Relaxed structures from a DFT study of the CsCl-type RhAl(110) / 7 atomic planes of N-terminated rock-salt TaN(111) / CsCl-type RhAl(110) junction

They can include metastable forms and reference structures, such as a clean host or a free molecule. Learned potentials proposed many of the starting structures, and made any amorphous part.

The stack (Al80N48Rh80Ta36), relaxed in r2SCAN under constraints:
244
Lattice="6.044 0 0 0 16.6176 0 0 0 41" pbc="T T F"
Rh 1.511 1.236 6.5
Rh 4.533 1.236 6.5
Al 0 3.313 6.5
Al 3.022 3.313 6.5
Rh 1.511 5.39 6.5
Rh 4.533 5.39 6.5
Al 0 7.467 6.5
Al 3.022 7.467 6.5
Rh 1.511 9.545 6.5
Rh 4.533 9.545 6.5
Al 0 11.622 6.5
Al 3.022 11.622 6.5
Rh 1.511 13.699 6.5
Rh 4.533 13.699 6.5
Al 0 15.776 6.5
Al 3.022 15.776 6.5
Al 0 1.236 8.604
Al 3.022 1.236 8.604
Rh 1.511 3.313 8.604
Rh 4.533 3.313 8.604
Al 0 5.39 8.604
Al 3.022 5.39 8.604
Rh 1.511 7.467 8.604
Rh 4.533 7.467 8.604
Al 0 9.545 8.604
Al 3.022 9.545 8.604
Rh 1.511 11.622 8.604
Rh 4.533 11.622 8.604
Al 0 13.699 8.604
Al 3.022 13.699 8.604
Rh 1.511 15.776 8.604
Rh 4.533 15.776 8.604
Rh 1.479 1.225 10.69
Rh 4.501 1.225 10.69
Al 0.007 3.315 10.704
Al 3.029 3.315 10.704
Rh 1.547 5.395 10.701
Rh 4.569 5.395 10.701
Al 0.041 7.459 10.728
Al 3.063 7.459 10.728
Rh 1.543 9.534 10.689
Rh 4.565 9.534 10.689
Al 3.016 11.624 10.703
Al 6.038 11.624 10.703
Rh 1.476 13.704 10.7
Rh 4.498 13.704 10.7
Al 2.982 15.768 10.728
Al 6.004 15.768 10.728
Al 2.921 1.212 12.773
Al 5.943 1.212 12.773
Rh 1.526 3.299 12.783
Rh 4.548 3.299 12.783
Al 0.102 5.4 12.819
Al 3.124 5.4 12.819
Rh 1.598 7.461 12.83
Rh 4.62 7.461 12.83
Al 0.1 9.522 12.771
Al 3.122 9.522 12.771
Rh 1.498 11.609 12.779
Rh 4.52 11.609 12.779
Al 2.922 13.707 12.819
Al 5.944 13.707 12.819
Rh 1.425 15.768 12.831
Rh 4.447 15.768 12.831
Rh 1.283 1.185 14.818
Rh 4.305 1.185 14.818
Rh 1.761 5.379 14.843
Rh 4.783 5.379 14.843
Rh 1.734 9.496 14.814
Rh 4.756 9.496 14.814
Rh 1.265 13.684 14.844
Rh 4.287 13.684 14.844
Al 0.1 3.359 14.95
Al 3.122 3.359 14.95
Al 2.926 11.663 14.943
Al 5.948 11.663 14.943
Al 0.25 7.428 15.165
Al 3.272 7.428 15.165
Al 2.773 15.734 15.165
Al 5.795 15.734 15.165
N 0.73 2.355 16.588
N 3.752 2.355 16.588
N 2.303 10.662 16.587
N 5.325 10.662 16.587
N 2.185 4.747 16.881
N 5.207 4.748 16.881
N 0.847 13.062 16.884
N 3.869 13.062 16.883
N 0.562 7.45 17.09
N 3.584 7.451 17.09
N 2.462 15.757 17.091
N 5.484 15.757 17.091
Ta 2.267 1.149 17.338
Ta 5.289 1.149 17.338
Ta 0.768 9.458 17.344
Ta 3.79 9.458 17.344
Ta 0.691 3.886 18.009
Ta 3.713 3.886 18.009
Ta 2.34 12.194 18.007
Ta 5.362 12.194 18.007
Ta 2.167 6.37 18.104
Ta 5.189 6.37 18.104
Ta 0.863 14.681 18.107
Ta 3.885 14.681 18.107
N 0.831 1.005 18.953
N 3.853 1.005 18.953
N 2.2 9.319 18.959
N 5.222 9.319 18.959
N 2.22 4.537 19.505
N 5.242 4.537 19.505
N 0.811 12.848 19.504
N 3.833 12.848 19.504
N 0.678 6.838 19.606
N 3.7 6.838 19.606
N 2.352 15.148 19.61
N 5.374 15.148 19.61
Ta 2.302 2.39 20.019
Ta 5.324 2.39 20.019
Ta 0.727 10.703 20.019
Ta 3.749 10.703 20.019
Ta 2.203 7.942 20.532
Ta 5.225 7.942 20.532
Ta 0.827 16.256 20.532
Ta 3.849 16.256 20.532
Ta 0.728 5.19 21.045
Ta 3.75 5.19 21.045
Ta 2.304 13.495 21.045
Ta 5.326 13.496 21.045
N 2.353 0.742 21.457
N 5.375 0.742 21.457
N 0.678 9.05 21.454
N 3.7 9.05 21.454
N 0.811 3.044 21.559
N 3.832 3.044 21.559
N 2.22 11.351 21.56
N 5.242 11.351 21.56
N 2.2 6.576 22.111
N 5.222 6.576 22.111
N 0.831 14.88 22.105
N 3.853 14.88 22.105
Ta 0.864 1.21 22.959
Ta 3.886 1.21 22.959
Ta 2.168 9.517 22.956
Ta 5.19 9.517 22.956
Ta 2.339 3.695 23.055
Ta 5.361 3.695 23.055
Ta 0.691 12.005 23.057
Ta 3.713 12.005 23.057
Ta 0.764 6.431 23.726
Ta 3.786 6.431 23.726
Ta 2.262 14.74 23.72
Ta 5.284 14.74 23.72
N 2.469 0.13 23.974
N 5.491 0.13 23.974
N 0.568 8.442 23.972
N 3.59 8.442 23.972
N 0.846 2.834 24.183
N 3.868 2.834 24.183
N 2.184 11.137 24.18
N 5.206 11.137 24.18
N 2.301 5.226 24.475
N 5.323 5.226 24.475
N 0.728 13.537 24.476
N 3.75 13.537 24.476
Al 2.781 0.153 25.899
Al 5.803 0.153 25.899
Al 0.258 8.465 25.898
Al 3.28 8.465 25.898
Al 2.931 4.222 26.113
Al 5.953 4.222 26.113
Al 0.105 12.536 26.12
Al 3.127 12.536 26.12
Rh 1.27 2.202 26.221
Rh 4.292 2.202 26.221
Rh 1.748 6.396 26.245
Rh 4.77 6.396 26.245
Rh 1.766 10.515 26.219
Rh 4.788 10.515 26.219
Rh 1.297 14.702 26.249
Rh 4.319 14.702 26.249
Rh 1.433 0.12 28.234
Rh 4.455 0.12 28.234
Al 2.929 2.181 28.244
Al 5.951 2.181 28.244
Rh 1.606 8.431 28.233
Rh 4.628 8.431 28.233
Al 0.109 10.491 28.244
Al 3.131 10.491 28.244
Rh 1.505 4.282 28.28
Rh 4.527 4.282 28.28
Al 0.11 6.369 28.29
Al 3.132 6.369 28.29
Rh 1.533 12.59 28.284
Rh 4.555 12.59 28.284
Al 2.93 14.676 28.293
Al 5.952 14.676 28.293
Al 2.99 0.122 30.335
Al 6.012 0.122 30.335
Al 0.049 8.431 30.335
Al 3.071 8.431 30.335
Rh 1.483 2.186 30.363
Rh 4.505 2.186 30.363
Al 0.002 4.266 30.359
Al 3.024 4.266 30.359
Rh 1.552 6.355 30.373
Rh 4.574 6.355 30.373
Rh 1.555 10.494 30.364
Rh 4.577 10.494 30.364
Al 0.015 12.574 30.361
Al 3.037 12.574 30.361
Rh 1.488 14.664 30.375
Rh 4.51 14.664 30.375
Rh 1.52 0.114 32.46
Rh 4.542 0.114 32.46
Al 0.009 2.191 32.46
Al 3.031 2.191 32.46
Rh 1.52 4.268 32.46
Rh 4.542 4.268 32.46
Al 0.009 6.345 32.46
Al 3.031 6.345 32.46
Rh 1.52 8.422 32.46
Rh 4.542 8.422 32.46
Al 0.009 10.5 32.46
Al 3.031 10.5 32.46
Rh 1.52 12.577 32.46
Rh 4.542 12.577 32.46
Al 0.009 14.654 32.46
Al 3.031 14.654 32.46
Al 0.009 0.114 34.563
Al 3.031 0.114 34.563
Rh 1.52 2.191 34.563
Rh 4.542 2.191 34.563
Al 0.009 4.268 34.563
Al 3.031 4.268 34.563
Rh 1.52 6.345 34.563
Rh 4.542 6.345 34.563
Al 0.009 8.422 34.563
Al 3.031 8.422 34.563
Rh 1.52 10.5 34.563
Rh 4.542 10.5 34.563
Al 0.009 12.577 34.563
Al 3.031 12.577 34.563
Rh 1.52 14.654 34.563
Rh 4.542 14.654 34.563

The stack (Al80N48Rh80Ta36), relaxed in r2SCAN under constraints:
244
Lattice="6.044 0 0 0 16.6176 0 0 0 41" pbc="T T F"
Al 1.511 1.108 5.148
Al 4.533 1.108 5.148
Rh 0 3.185 5.148
Rh 3.022 3.185 5.148
Al 1.511 5.262 5.148
Al 4.533 5.262 5.148
Rh 0 7.339 5.148
Rh 3.022 7.339 5.148
Al 1.511 9.417 5.148
Al 4.533 9.417 5.148
Rh 0 11.494 5.148
Rh 3.022 11.494 5.148
Al 1.511 13.571 5.148
Al 4.533 13.571 5.148
Rh 0 15.648 5.148
Rh 3.022 15.648 5.148
Rh 0 1.108 7.251
Rh 3.022 1.108 7.251
Al 1.511 3.185 7.251
Al 4.533 3.185 7.251
Rh 0 5.262 7.251
Rh 3.022 5.262 7.251
Al 1.511 7.339 7.251
Al 4.533 7.339 7.251
Rh 0 9.417 7.251
Rh 3.022 9.417 7.251
Al 1.511 11.494 7.251
Al 4.533 11.494 7.251
Rh 0 13.571 7.251
Rh 3.022 13.571 7.251
Al 1.511 15.648 7.251
Al 4.533 15.648 7.251
Al 1.513 1.115 9.32
Al 4.535 1.116 9.319
Rh 0.004 3.197 9.343
Rh 3.024 3.2 9.346
Al 4.531 9.41 9.343
Rh 3.019 11.487 9.343
Rh 6.043 11.49 9.341
Al 1.511 13.563 9.345
Al 4.531 13.562 9.345
Rh 0 15.645 9.337
Rh 3.023 15.652 9.337
Al 1.511 5.27 9.37
Al 4.536 5.27 9.373
Rh 3.023 7.329 9.369
Rh 6.042 7.335 9.359
Al 1.51 9.409 9.352
Rh 0.003 1.116 11.375
Rh 3.028 1.137 11.388
Rh 3.029 9.404 11.422
Rh 6.033 9.421 11.41
Rh 3.02 13.565 11.409
Rh 6.04 13.555 11.41
Al 1.522 3.209 11.493
Al 4.542 3.208 11.485
Rh 0.006 5.259 11.459
Rh 3.028 5.251 11.483
Al 1.492 7.33 11.521
Al 4.543 7.333 11.549
Al 1.52 11.492 11.486
Al 4.517 11.487 11.484
Al 1.531 15.63 11.45
Al 4.513 15.628 11.459
Al 1.51 1.088 13.44
Al 4.54 1.047 13.458
Al 1.51 9.456 13.51
Rh 3.03 11.535 13.494
Rh 3.009 15.619 13.476
Rh 0.026 15.659 13.501
Rh 6.035 3.196 13.574
Rh 0.029 7.35 13.574
Rh 2.932 7.37 13.598
Rh 6.032 11.448 13.581
Al 1.457 13.551 13.632
Al 4.58 13.572 13.638
Rh 3.059 3.137 13.685
Al 1.527 5.253 13.739
Al 4.515 5.312 13.727
Al 4.511 9.389 13.658
Ta 1.828 2.708 16.014
Ta 4.764 2.713 15.959
Ta 0.289 16.186 15.963
Ta 1.916 7.944 16.069
Ta 0.24 10.934 16.081
N 0.264 1.517 16.367
N 1.848 9.891 16.593
N 3.306 1.637 16.701
N 1.865 15.385 16.715
N 0.347 7.09 16.821
N 0.305 12.704 16.846
N 4.804 15.39 16.785
N 1.779 4.41 16.887
N 4.799 4.399 16.875
N 4.817 9.898 16.87
N 3.342 7.096 16.973
N 3.332 12.579 16.988
Ta 4.977 8.099 17.734
Ta 1.824 13.744 17.765
Ta 4.838 13.714 17.761
Ta 3.293 5.22 17.95
Ta 3.221 10.832 17.957
Ta 3.309 16.429 18.017
Ta 0.22 5.247 18.087
N 4.693 6.355 19.137
N 3.35 14.388 19.106
N 1.838 0.74 19.157
N 4.775 0.761 19.158
N 1.788 11.712 19.221
N 0.284 14.298 19.238
N 3.267 3.584 19.337
N 1.802 6.089 19.323
N 0.125 8.837 19.311
N 3.312 9.065 19.251
N 4.745 11.691 19.299
N 0.355 3.54 19.369
Ta 0.268 1.527 20.176
Ta 1.836 15.512 20.172
Ta 0.247 7.029 20.343
Ta 4.739 15.544 20.304
Ta 3.359 1.878 20.373
Ta 4.854 4.493 20.443
Ta 3.265 7.334 20.394
Ta 1.612 9.873 20.447
Ta 0.285 12.431 20.484
Ta 3.314 12.717 20.52
Ta 4.863 9.938 20.595
Ta 1.772 4.294 20.7
N 4.858 2.543 21.529
N 3.252 16.266 21.548
N 0.354 16.444 21.453
N 1.715 8.033 21.621
N 3.202 10.941 21.551
N 1.763 13.628 21.646
N 4.841 13.747 21.59
N 1.794 2.401 21.661
N 3.243 5.509 21.681
N 4.752 8.023 21.669
N 0.223 5.368 21.79
N 0.218 10.883 21.911
Ta 0.202 3.285 22.821
Ta 0.233 8.953 22.856
Ta 1.761 0.627 22.957
Ta 0.299 14.325 23.016
Ta 3.31 14.388 23.002
Ta 4.753 6.068 23.145
Ta 1.863 11.385 23.05
Ta 1.706 6.03 23.174
N 1.781 15.474 23.827
N 0.21 7.127 23.927
N 3.307 12.651 23.941
N 4.824 15.335 23.944
N 0.224 1.474 23.952
N 4.751 4.294 23.975
N 0.392 12.686 24.034
N 1.669 4.32 24.132
N 3.248 6.977 24.136
N 1.839 9.762 24.079
N 3.216 1.534 24.231
N 4.827 9.876 24.299
Ta 4.793 0.469 24.757
Ta 3.243 3.441 24.811
Ta 4.851 11.795 24.755
Ta 3.338 8.741 24.909
Al 2.978 6.081 27.13
Al 6.015 1.963 27.207
Rh 1.498 3.993 27.246
Rh 4.381 3.964 27.242
Al 5.954 6.089 27.156
Al 5.977 10.161 27.241
Rh 4.521 12.265 27.239
Al 3.022 14.377 27.182
Al 5.952 14.374 27.165
Al 2.96 1.85 27.285
Rh 1.495 8.157 27.301
Rh 4.386 8.163 27.334
Al 2.934 10.272 27.35
Rh 1.437 12.319 27.314
Rh 1.461 16.415 27.316
Rh 4.554 16.486 27.255
Al 2.955 3.995 29.308
Al 5.986 3.998 29.285
Al 5.987 8.135 29.327
Al 2.956 12.314 29.331
Al 5.999 12.307 29.337
Al 2.968 16.447 29.323
Al 6.013 16.454 29.338
Rh 1.451 1.919 29.393
Rh 4.487 1.912 29.409
Rh 1.443 6.062 29.373
Rh 4.473 6.055 29.389
Al 2.941 8.137 29.355
Rh 1.437 10.229 29.426
Rh 4.475 10.236 29.432
Rh 1.459 14.377 29.395
Rh 4.482 14.378 29.39
Al 2.967 1.916 31.469
Al 5.987 1.916 31.475
Rh 1.452 3.989 31.462
Rh 4.475 3.99 31.468
Al 2.96 6.061 31.459
Al 5.985 6.062 31.456
Rh 1.449 8.141 31.473
Rh 4.472 8.14 31.473
Al 2.963 10.225 31.481
Al 5.981 10.225 31.489
Rh 1.454 12.305 31.478
Rh 4.475 12.31 31.478
Al 2.965 14.38 31.466
Al 5.991 14.38 31.468
Rh 1.458 16.457 31.471
Rh 4.478 16.452 31.472
Rh 1.453 1.914 33.567
Rh 4.475 1.914 33.567
Al 2.964 3.991 33.567
Al 5.986 3.991 33.567
Rh 1.453 6.069 33.567
Rh 4.475 6.069 33.567
Al 2.964 8.146 33.567
Al 5.986 8.146 33.567
Rh 1.453 10.223 33.567
Rh 4.475 10.223 33.567
Al 2.964 12.3 33.567
Al 5.986 12.3 33.567
Rh 1.453 14.377 33.567
Rh 4.475 14.377 33.567
Al 2.964 16.455 33.567
Al 5.986 16.455 33.567
Al 2.964 1.914 35.67
Al 5.986 1.914 35.67
Rh 1.453 3.991 35.67
Rh 4.475 3.991 35.67
Al 2.964 6.069 35.67
Al 5.986 6.069 35.67
Rh 1.453 8.146 35.67
Rh 4.475 8.146 35.67
Al 2.964 10.223 35.67
Al 5.986 10.223 35.67
Rh 1.453 12.3 35.67
Rh 4.475 12.3 35.67
Al 2.964 14.377 35.67
Al 5.986 14.377 35.67
Rh 1.453 16.455 35.67
Rh 4.475 16.455 35.67

The stack (Al80N48Rh80Ta36), relaxed in r2SCAN under constraints:
244
Lattice="6.044 0 0 0 16.6176 0 0 0 41" pbc="T T F"
Al 1.511 1.108 5.148
Al 4.533 1.108 5.148
Rh 0 3.185 5.148
Rh 3.022 3.185 5.148
Al 1.511 5.262 5.148
Al 4.533 5.262 5.148
Rh 0 7.339 5.148
Rh 3.022 7.339 5.148
Al 1.511 9.417 5.148
Al 4.533 9.417 5.148
Rh 0 11.494 5.148
Rh 3.022 11.494 5.148
Al 1.511 13.571 5.148
Al 4.533 13.571 5.148
Rh 0 15.648 5.148
Rh 3.022 15.648 5.148
Rh 0 1.108 7.251
Rh 3.022 1.108 7.251
Al 1.511 3.185 7.251
Al 4.533 3.185 7.251
Rh 0 5.262 7.251
Rh 3.022 5.262 7.251
Al 1.511 7.339 7.251
Al 4.533 7.339 7.251
Rh 0 9.417 7.251
Rh 3.022 9.417 7.251
Al 1.511 11.494 7.251
Al 4.533 11.494 7.251
Rh 0 13.571 7.251
Rh 3.022 13.571 7.251
Al 1.511 15.648 7.251
Al 4.533 15.648 7.251
Al 1.506 1.107 9.348
Al 4.531 1.107 9.337
Rh 3.018 3.187 9.347
Rh 6.041 3.188 9.346
Rh 0 7.336 9.342
Rh 3.024 7.335 9.346
Al 1.516 9.416 9.342
Al 4.534 9.416 9.331
Rh 0.003 11.498 9.345
Rh 3.024 11.499 9.343
Rh 3.022 15.646 9.344
Al 1.508 5.262 9.354
Al 4.534 5.262 9.356
Al 1.514 13.574 9.356
Al 4.532 13.574 9.359
Rh 6.042 15.646 9.35
Rh 3.024 1.107 11.401
Rh 6.024 1.102 11.411
Rh 3.022 5.26 11.426
Rh 6.04 5.267 11.432
Rh 3.042 9.41 11.399
Rh 6.04 9.42 11.394
Rh 0.001 13.571 11.429
Rh 3.026 13.579 11.433
Al 1.487 3.191 11.487
Al 4.535 3.187 11.494
Al 1.492 7.328 11.481
Al 4.556 7.332 11.504
Al 1.536 11.505 11.481
Al 4.53 11.501 11.488
Al 1.528 15.639 11.49
Al 4.513 15.643 11.513
Al 1.497 1.118 13.481
Rh 6.017 3.224 13.503
Rh 0.023 7.323 13.534
Rh 2.976 7.377 13.537
Al 1.52 9.426 13.456
Rh 3.047 11.527 13.496
Rh 2.998 15.632 13.542
Rh 2.977 3.136 13.558
Al 4.557 9.414 13.623
Rh 0.049 11.45 13.558
Rh 0.049 15.682 13.551
Al 4.511 1.098 13.652
Al 1.563 5.249 13.663
Al 4.469 5.267 13.659
Al 1.465 13.56 13.683
Al 4.593 13.577 13.665
Ta 2.345 7.926 15.991
Ta 0.653 10.915 16.035
Ta 0.729 16.22 16.022
Ta 2.419 2.56 16.061
N 0.778 1.542 16.491
N 2.306 9.886 16.498
N 0.785 7.028 16.67
N 2.312 4.331 16.821
N 3.835 7.053 16.793
N 0.81 12.658 16.826
N 2.267 15.308 16.751
N 5.293 15.335 16.849
N 3.828 1.503 16.863
N 5.321 4.207 16.939
N 5.279 9.891 16.85
N 3.842 12.529 16.996
Ta 0.767 5.352 17.728
Ta 3.817 5.352 17.74
Ta 5.372 13.587 17.738
Ta 3.733 10.696 17.763
Ta 5.322 2.441 17.887
Ta 3.658 16.246 17.919
Ta 5.394 7.992 17.99
Ta 2.342 13.596 17.96
N 5.318 0.619 19.114
N 5.317 5.937 19.105
N 3.951 14.461 19.108
N 2.362 0.545 19.245
N 0.791 3.306 19.216
N 3.893 3.294 19.238
N 2.321 5.913 19.19
N 0.72 8.948 19.202
N 3.816 9.009 19.161
N 2.289 11.665 19.239
N 5.235 11.651 19.302
N 0.732 14.233 19.266
Ta 0.782 7.033 20.154
Ta 3.911 7.132 20.215
Ta 2.307 15.277 20.279
Ta 0.89 1.378 20.362
Ta 2.156 9.703 20.383
Ta 3.776 12.749 20.41
Ta 5.272 15.53 20.405
Ta 3.87 1.489 20.521
Ta 2.339 3.951 20.472
Ta 0.758 12.363 20.498
Ta 5.362 4.098 20.61
Ta 5.267 9.914 20.565
N 5.392 2.392 21.464
N 0.806 5.226 21.549
N 3.841 5.289 21.508
N 2.279 7.834 21.525
N 5.337 7.854 21.539
N 3.718 10.844 21.547
N 5.325 13.661 21.613
N 0.808 16.215 21.63
N 2.302 2.372 21.71
N 2.286 13.504 21.697
N 3.784 16.226 21.661
N 0.734 10.752 21.804
Ta 2.301 0.581 22.769
Ta 2.243 6.07 22.816
Ta 0.735 8.858 22.794
Ta 5.321 5.982 22.961
Ta 2.378 11.299 22.991
Ta 0.829 14.257 23.047
Ta 3.823 14.261 23.121
N 0.771 6.973 23.787
N 2.319 4.286 23.92
N 5.341 4.254 23.93
N 3.805 6.87 23.936
N 2.312 15.296 23.877
N 2.335 9.622 23.978
N 0.879 12.531 23.99
N 3.826 12.496 23.998
N 5.334 15.212 24.001
N 5.324 9.653 24.227
N 0.843 1.435 24.279
N 3.792 1.433 24.293
Ta 5.396 11.582 24.718
Ta 5.343 0.343 24.835
Ta 0.827 3.327 24.762
Ta 3.812 3.325 24.763
Ta 3.777 8.558 24.816
Rh 2.362 3.64 27.103
Rh 5.388 3.606 27.075
Al 0.88 5.828 27.112
Al 3.885 5.769 27.11
Al 0.903 1.517 27.226
Al 3.843 1.527 27.237
Rh 2.462 7.863 27.232
Al 0.883 9.853 27.172
Rh 5.425 11.942 27.225
Al 0.823 14.032 27.151
Al 3.942 14.021 27.166
Rh 5.35 7.829 27.277
Al 3.903 9.942 27.346
Rh 2.379 11.982 27.301
Rh 2.381 16.043 27.303
Rh 5.394 16.148 27.263
Al 0.861 3.654 29.269
Al 3.888 3.655 29.271
Rh 2.377 5.705 29.313
Rh 5.405 5.687 29.31
Al 0.871 7.803 29.269
Al 3.899 7.797 29.3
Al 0.889 11.965 29.315
Al 3.883 11.973 29.32
Al 0.885 16.106 29.314
Al 3.872 16.106 29.318
Rh 2.375 1.596 29.356
Rh 5.398 1.597 29.365
Rh 2.374 9.883 29.401
Rh 5.42 9.903 29.4
Rh 2.381 14.03 29.384
Rh 5.405 14.039 29.375
Al 0.866 1.58 31.444
Al 3.892 1.579 31.444
Rh 2.38 3.651 31.43
Rh 5.401 3.654 31.436
Al 0.87 5.72 31.418
Al 3.892 5.72 31.419
Rh 2.381 7.786 31.426
Rh 5.405 7.786 31.423
Al 3.896 9.877 31.447
Al 0.872 14.037 31.443
Al 3.891 14.038 31.443
Rh 2.38 16.123 31.441
Rh 5.403 16.12 31.438
Al 0.871 9.878 31.459
Rh 2.384 11.96 31.455
Rh 5.405 11.966 31.452
Rh 2.382 1.572 33.534
Rh 5.404 1.572 33.534
Al 0.871 3.649 33.534
Al 3.893 3.649 33.534
Rh 2.382 5.727 33.534
Rh 5.404 5.727 33.534
Al 0.871 7.804 33.534
Al 3.893 7.804 33.534
Rh 2.382 9.881 33.534
Rh 5.404 9.881 33.534
Al 0.871 11.958 33.534
Al 3.893 11.958 33.534
Rh 2.382 14.035 33.534
Rh 5.404 14.035 33.534
Al 0.871 16.113 33.534
Al 3.893 16.113 33.534
Al 0.871 1.572 35.637
Al 3.893 1.572 35.637
Rh 2.382 3.649 35.637
Rh 5.404 3.649 35.637
Al 0.871 5.727 35.637
Al 3.893 5.727 35.637
Rh 2.382 7.804 35.637
Rh 5.404 7.804 35.637
Al 0.871 9.881 35.637
Al 3.893 9.881 35.637
Rh 2.382 11.958 35.637
Rh 5.404 11.958 35.637
Al 0.871 14.035 35.637
Al 3.893 14.035 35.637
Rh 2.382 16.113 35.637
Rh 5.404 16.113 35.637
